Computed values

Compound & System & Theory & Remark & Result \\
\hline
hexagonal boron nitride & B-on-N antisite, spin state with total moment 1 μB for defect charge -1 and 0 μB for defect charge -2 & DD-r2SCAN & one vibration describes it poorly; other motions may carry the capture; such barriers missed their lab check, and real ones can be far lower & Eb (Marcus), electron capture, q = -1 0.01 eV \\
clean Ru(0001) & band of the C-C stretch of CH bonded to two C and two Ru (mixed with the bend of CH bonded to two C and Ru; the higher in wavenumber of 2 such; one mode per cell) at the reacting site after the step RuCp2 → C10H9Ru* + H* (RuCp2 dissociates at a C-H bond of a ring), cell area 1.0 nm² & r2SCAN+rVV10 & such values missed their lab check in r2SCAN+rVV10; the product may have lower forms & vibrational frequency in the harmonic approximation 1001 cm^-1 \\
atomic H adsorbed on Al/Ni-terminated NiAl(110) precovered with 2.4 dmap per nm² & 1.64 nm² cell, dmap: 1-dimethylamino-2-propoxide & rev-vdW-DF2 & the layer rearranges into a lower form than its reference & shortest H–Ni bond length between adsorbate and surface 1.65 Å \\
amorphous oxide of Ga and Zn in the atomic ratio 1:5 & O atom (bonded to 4 Zn; 3.67 Å from the defect) at an O vacancy (charge +2; the missing O was bonded to 1 Ga and 2 Zn; nearest metals Ga at 1.8 Å, Zn at 2.1 Å, Zn at 2.5 Å, Zn at 3.2 Å and Zn at 3.6 Å) & r2SCAN & not checked against measurements; a learned potential made the glass; without the cell's charged background, about 0.2 eV higher per unit of positive charge; with the core hole its sign may differ & O 1s XPS binding energy shift (initial-state approximation) referenced to the mean of all O sites in the defect-free film -0.01 eV; ΔEB(O 1s, initial state) with respect to the same site in the defect-free cell 0.05 eV \\
amorphous In-Ga-Zn-O (In:Ga:Zn = 2:1:2) & In atom (neighbours O at 2.02, 2.11, 2.14 and 2.23 Å; nearest metal Ga at 2.95 Å; 2.4 Å from the defect) at an O vacancy (charge +2; the missing O was bonded to 2 In and 1 Ga; nearest metals Ga at 2.0 Å, In at 2.4 Å, In at 2.4 Å, Zn at 3.1 Å and Ga at 3.3 Å) & HSE06 ΔSCF on r2SCAN geometries & not checked against measurements; a learned potential made the glass; without the cell's charged background, about 0.2 eV higher per unit of positive charge & In 3d core-level shift (CLS) from the mean In binding energy in the pristine film 1.04 eV \\
H-saturated diamond(100)-(2×1) (one H per dimer atom) bearing 2.0 adsorbed HCl per nm² & 1.01 nm² surface cell & rev-vdW-DF2//r2SCAN+rVV10 & a rebuilt layer, which a real surface needn't reach; r2SCAN+rVV10 missed its lab check on level shifts & change in vacuum level on surface modification, aligned to the potential in the slab interior 0.67 eV \\
glassy In2O3 & In atom (bonded to 6 O; 3.73 Å from the defect) at an O vacancy (charge +2; the missing O was bonded to 3 In; nearest metals In at 2.0 Å, In at 2.1 Å, In at 2.2 Å, In at 3.4 Å and In at 3.6 Å) & r2SCAN & such values missed their lab check, which had only other elements; a learned potential made the glass & C_Q(¹¹⁵In) -225 MHz; η (EFG) 0.81 \\
gas-phase formation of RuHCl3 and SiCl(CH3)3 from RuCl4 and SiH(CH3)3 via ligand exchange & - & CCSD(T)//ωB97X-D3(BJ) & not checked against measurements; a ground state's spin is unsure & reaction enthalpy ΔHr (298 K) -104.4 kJ mol⁻¹ \\